DFT results

| Crystal | Symmetry | Case | Theory | Resistivity–mean free path product for transport along a, constant-λ approximation [×10⁻¹⁶ Ω m²] | ρ₀λ product along b (constant mean free path approximation) [×10⁻¹⁶ Ω m²] | Product of bulk resistivity and electron mean free path for current along c, with constant mean free path [×10⁻¹⁶ Ω m²] | Product of bulk resistivity and electron mean free path ρ0λ (constant λ, conductivity averaged over directions) [×10⁻¹⁶ Ω m²] |
|---|---|---|---|---|---|---|---|
| HfRhGe | #62 | r2SCAN structure, axes b < a < c | r2SCAN | 22.0 | 15.5 | 14.0 | 16.5 |